Relaxed structures from a DFT study of a regular Si-O bond near the interface of HfSiO4 on Si(001)

They can include metastable forms and reference structures, such as a clean host or a free molecule. Learned potentials proposed many of the starting structures, and made any amorphous part.

A reaction's end (H6Hf19O88Si123), relaxed in HSE06:
236
Lattice="10.8885 0 0 0 10.8885 0 -1.2979 0.0441 32.6726" pbc="T T T"
O 1.155 3.902 0.083
O 3.557 6.778 0.094
O 9.214 1.383 0.154
Si 0.226 5.204 0.463
Si 4.796 5.745 0.46
Si 5.608 10.22 0.489
Si 8.086 2.467 0.636
Si 7.391 8.61 0.65
Si 10.322 0.309 0.7
Si 2.531 7.897 0.749
Si 2.23 2.85 0.757
Si 9.3 4.15 1.735
Si 6.458 1.209 1.775
Si 6.413 6.835 1.818
Si 3.806 4.107 1.902
Si 3.82 9.492 1.878
Si 9.156 9.528 1.884
Si 1.002 1.375 2.059
Si 1.072 6.694 2.07
Si 5.144 2.637 3.148
Si 7.845 5.437 3.09
Si 10.509 8.123 3.221
Si 2.422 10.837 3.235
Si 10.534 2.804 3.293
Si 5.085 8.103 3.298
Si 7.819 10.867 3.278
Si 2.464 5.377 3.382
Si 6.515 4.032 4.489
Si 3.762 1.332 4.573
Si 9.18 1.375 4.595
Si 9.144 6.764 4.561
Si 1.028 9.47 4.559
Si 6.461 9.485 4.619
Si 1.037 4.052 4.681
Si 3.775 6.77 4.693
Si 7.82 2.707 5.938
Si 5.163 5.363 5.929
Si 10.523 5.43 5.948
Si 10.558 10.859 5.901
Si 2.391 2.649 5.971
Si 2.361 8.131 5.964
Si 7.811 8.107 5.956
Si 5.094 10.852 5.95
Si 1.018 1.286 7.313
Si 6.464 1.331 7.286
Si 3.768 4.028 7.284
Si 9.182 4.048 7.308
Si 6.471 6.732 7.326
Si 0.998 6.773 7.303
Si 3.723 9.486 7.31
Si 9.196 9.49 7.264
Si 5.109 2.674 8.648
Si 10.534 2.66 8.648
Si 2.379 5.393 8.614
Si 10.535 8.134 8.643
Si 7.819 10.832 8.618
Si 7.826 5.379 8.687
Si 5.071 8.096 8.652
Si 2.366 10.821 8.681
Si 3.757 1.306 9.987
Si 9.152 1.296 9.999
Si 1.037 4.025 9.972
Si 6.448 4.015 10.038
Si 3.706 6.731 10.021
Si 9.185 6.773 9.999
Si 1.001 9.45 10.032
Si 6.446 9.474 9.978
Si 2.418 2.675 11.32
Si -0.333 5.388 11.307
Si 7.777 8.099 11.334
Si -0.382 10.817 11.344
Si 7.773 2.613 11.389
Si 5.073 5.375 11.383
Si 2.352 8.082 11.399
Si 5.103 10.839 11.351
Si 1.047 1.298 12.603
Si 9.171 4.03 12.62
Si 0.988 6.691 12.746
Si 6.427 6.751 12.725
Si 3.756 9.473 12.694
Si 9.094 9.477 12.686
Si 6.403 1.269 12.814
Si 3.768 3.97 12.76
Si -0.314 2.668 13.883
Si 7.768 5.302 14.004
Si -0.506 8.044 13.983
Si 2.365 10.838 13.989
Si 2.397 5.317 14.081
Si 5.102 8.158 14.105
Si 5.071 2.624 14.244
Si 7.763 10.773 14.155
Si 9.211 1.371 15.242
Si 0.896 9.438 15.166
Si 0.989 3.943 15.351
Si 3.777 6.693 15.39
Si 9.005 6.731 15.372
Si 3.621 1.23 15.559
Si 6.529 3.992 15.557
Si 6.456 9.423 15.665
H 3.486 9.423 16.227
Si 2.47 8.324 16.418
Si -0.232 0.079 16.495
Si -0.527 5.253 16.519
Si 5.549 5.819 16.67
Si 1.929 2.336 16.811
Si 8.317 2.916 16.765
Si 7.287 7.482 16.873
Si 5.008 10.817 16.988
O 0.869 1.113 17.162
O 9.32 4.161 17.162
O 0.271 6.118 17.629
H 9.934 10.263 17.583
H 5.126 5.461 18.046
O 2.043 8.21 17.988
H 4.723 8.774 18.049
O 5.453 1.07 18.117
O 8.255 2.048 18.115
O 4.483 9.694 18.207
O 2.21 2.905 18.3
O 7.661 7.541 18.478
Hf 0.695 7.254 19.135
Si 4.903 1.192 19.633
O 3.277 0.815 19.671
O 10.05 8.64 19.739
O -0.199 0.56 19.832
Hf 8.938 1.817 19.959
O 9.864 5.969 19.999
O 4.175 7.846 20.024
Hf 1.588 2.203 20.058
Hf 3.396 9.635 20.137
O -0.057 3.348 20.187
O 1.999 6.348 20.234
O 1.436 9.374 20.203
O 7.624 0.48 20.346
O 5.199 2.633 20.265
O 4.416 5.197 20.294
Hf 8.348 7.378 20.341
O 8.396 3.714 20.461
Si -0.08 9.93 20.453
O 5.302 10.769 20.584
Si 9.774 4.49 20.726
Si 3.542 6.507 20.704
O 2.793 3.32 21.092
Si 4.33 3.775 21.051
O 7.677 9.075 21.27
Si 6.737 10.472 21.475
O 7.161 6.314 21.669
O 1.476 1.063 21.96
O -0.443 9.968 22.023
O 9.427 1.721 22.136
O 3.255 9.907 22.193
O -0.874 4.831 22.301
O 3.617 6.771 22.276
O 9.379 7.465 22.348
O 4.979 4.017 22.549
O 5.808 9.306 22.606
O 7.028 0.629 22.714
Si 2.739 0.452 22.831
O 3.898 1.511 22.973
Si 8.125 1.743 23.157
Si 9.746 6.142 23.218
Hf 7.433 8.074 23.178
Hf -0.11 0.442 23.326
Hf 6.671 5.116 23.34
O 7.43 3.179 23.397
Hf 4.233 8.264 23.403
O 5.813 7.02 23.892
O 8.343 6.014 24.066
O 2.175 8.07 24.096
O 1.908 0.146 24.193
O 0.132 6.272 24.171
Hf 4.665 2.808 24.263
O 9.006 1.067 24.384
O 7.919 9.205 24.655
Si 1.406 6.893 24.919
O 5.714 1.367 25.04
O -0.173 10.065 24.96
O 5.721 4.474 25.198
O 4.042 9.306 25.215
O 2.487 5.731 25.263
O 3.081 3.198 25.365
Hf 1.798 9.495 25.769
Hf 8.926 10.37 25.813
Si 2.569 4.451 26.249
O 1 7.744 26.231
Si 5.96 1.158 26.598
Si 4.578 9.347 26.744
O 7.493 0.73 26.924
O -1.017 1.206 26.993
O 1.115 4.308 26.965
O 5.683 8.224 27.108
O 5.113 10.804 27.132
O 5.675 2.562 27.305
Hf 5.761 4.49 27.254
O 1.217 10.644 27.279
O 9.01 9.216 27.422
O 3.629 4.668 27.484
O 3.201 9.17 27.554
O 7.67 4.759 27.78
Si 0.236 0.802 27.872
O 1.163 2.041 28.43
Hf 8.436 1.124 28.7
O 5.218 6.193 28.679
Si 5.825 7.7 28.661
Hf 0.628 4.117 28.806
O 9.598 3.227 28.918
Si 8.505 8.924 28.919
Si 8.679 4.614 29.031
O 7.41 7.721 29.022
O 3.573 0.877 29.113
O -0.892 5.622 29.094
O -0.569 0.338 29.23
O 7.872 10.294 29.482
Si 2.337 1.718 29.613
O 5.29 3.857 29.559
O 4.927 8.611 29.621
Hf 3.703 5.071 29.727
O 1.641 5.733 29.667
Hf 3.36 9.811 29.713
O 7.189 2.1 29.785
O -1.057 8.526 29.834
O 2.433 3.331 29.92
O 1.634 8.792 29.963
Si 6.57 3.414 30.449
O 7.754 4.556 30.37
Hf 0.191 7.024 30.433
O 1.602 0.673 30.621
Hf 0.209 10.106 30.77
O 3.976 5.383 31.621
O 3.84 10.261 31.611
O -0.938 6.09 31.743
O 6.114 3.172 31.969
H 6.502 8.248 31.952
O 0.404 8.421 32.081
O -1.046 10.77 32.07
H 1.621 2.19 32.331
